Calculated properties

## B1 yttrium nitride, Pt_Y, 1-in-16 replacement
r²SCAN+rVV10 results
substitution energy E_sub: 6.61 eV